- Si(100)-(2×1), with one OH and one H on each dimer, and every OH on the same side of the row, then modified (OH replaced by Cl: 0.8 per nm²), recoil ejection of SiCl from the surface, kick along the outward normal to the group SiCl as a whole, which has 3 Si-Si bonds to the surface and whose Si lies 2.10 Å below the highest atom, 1.18 nm² cell at 0 K: r2SCAN meta-GGA (remark: this method missed its lab check on differences between elements' cohesive energies) frozen-atom removal energy (to take neutral SiCl far away with every atom frozen) 6.39 eV
- m-HfO$_2$(001), bare and reconstructed, then with O replaced by 2 Br at 0.9 per nm², recoil ejection of HfBr from the surface, HfBr with its shared ligands kicked outward normal to the surface, its Hf bonded to 5 surface O atoms and its Br atoms making 2 bonds to surface Hf, Hf 1.92 Å under the uppermost atom, 1.06 nm², 0 K: r2SCAN+rVV10 on r2SCAN geometries (remark: not checked against measurements) frozen-atom removal energy (to take neutral HfBr far away with every atom frozen) 22.06 eV